DFT results

trigonal BaMgZn2In2 (P-3m1); r²SCAN; electronic density of states at the Fermi level N(EF) 0.41 per eV per atom
Ca5Mg2Zn2Ga (P4/mbm); r²SCAN; electronic density of states at the Fermi level N(EF) 0.72 per eV per atom
tetragonal La3Mo2N6 (I4/mmm); r²SCAN; electronic density of states at the Fermi level N(EF) 0.38 per eV per atom
Ba2MnPd4As3 (P-4m2); r²SCAN; electronic density of states at the Fermi level N(EF) 0.50 per eV per atom
orthorhombic Mg6PdCu2 (Immm); r²SCAN; electronic density of states at the Fermi level N(EF) 0.38 per eV per atom
orthorhombic MgPdAu6 (Fmmm); r²SCAN; electronic density of states at the Fermi level N(EF) 0.30 per eV per atom
orthorhombic Fe3Ni3Si2 (Pmmm); r²SCAN; electronic density of states at the Fermi level N(EF) 0.54 per eV per atom
orthorhombic Ba3Ge5 (Cmcm); r²SCAN; electronic density of states at the Fermi level N(EF) 0.44 per eV per atom
hexagonal Ti6GaP2 (P-62m); r²SCAN; electronic density of states at the Fermi level N(EF) 0.36 per eV per atom
rhombohedral Ni3Au3Te8 (R-3m); r2SCAN+rVV10; electronic density of states at the Fermi level N(EF) 0.57 per eV per atom
monoclinic Y2AuGe2 (C2/m); r²SCAN; electronic density of states at the Fermi level N(EF) 0.48 per eV per atom
orthorhombic Fe14CoZn (Cmmm); r²SCAN; electronic density of states at the Fermi level N(EF) 0.54 per eV per atom
Sr2CaZn4Ga3 (P-4m2); r²SCAN; electronic density of states at the Fermi level N(EF) 0.52 per eV per atom
CaScAgIn (F-43m); r²SCAN; electronic density of states at the Fermi level N(EF) 0.58 per eV per atom
monoclinic Ag3Sb4Te8 (C2/m); r2SCAN+rVV10; electronic density of states at the Fermi level N(EF) 0.45 per eV per atom
tetragonal BaInGeF (P4/nmm); r2SCAN+rVV10; electronic density of states at the Fermi level N(EF) 0.12 per eV per atom